Simulation summary

The (010) surface of CdZn4Se3Te2 in Imm2 (4.2 Å film) was studied in r²SCAN, where its E_vac − E_CBM equals 3.24 eV. the Sr2MgS3 (10-10) surface in P-3m1, No. 164 (7.0-Å-thick slab) was studied in TASK, where its E_vac − E_CBM equals 0.95 eV. Within HSE, a sheet of InGeTe3 is found to have an E_vac − E_CBM of 4.11 eV. Within HISS+SOC, the K2PdF3Br (010) surface in Amm2, No. 38 (19.8-Å-thick slab) is found to have an E_vac − E_CBM of 2.93 eV. the aluminium monoxycarbide (110) surface in I-42d, No. 122 (7.8-Å-thick slab) was studied in GAM, where its E_vac − E_CBM equals 3.72 eV. the CsK2At3 (10-10) surface in P-3m1, No. 164 (9.0-Å-thick slab) was studied in GGA-PBEsol, where its E_vac − E_CBM equals 2.17 eV. Within PBEsol+D3(BJ), a thin film exposing the (010) face of K2NaGaAs2 (about 7 Å thick, with rubidium in place of the outermost potassium) is found to have an E_vac − E_CBM of 1.29 eV. the TiSiC2 (11-20) surface in R3m, No. 160 (7.9-Å-thick slab) was studied in GGA-PBEsol (remark: doubtful: the cells may differ in a second way, such as a distortion that only some of them made, so their differences needn't come from the stated change), where its E_vac − E_CBM equals 4.16 eV. Within SCAN+rVV10, the Cu2ZnSiS3Se (010) surface in Cm, No. 8 (14.8-Å-thick slab) is found to have an E_vac − E_CBM of 3.99 eV. Within LDA+U, the YBiV2O8 (100) surface in I-4m2, No. 119 (7.2-Å-thick slab) is found to have an E_vac − E_CBM of 4.16 eV. Within HSE, the (001) surface of alpha-TeVO4 in P21/c (12.1 Å film) is found to have an E_vac − E_CBM of 3.81 eV. Within r²SCAN, a two-dimensional crystal of ordered Sn0.6Ge0.4Se2 in C2/m, No. 12 (2L) is found to have an E_vac − E_CBM of 5.60 eV.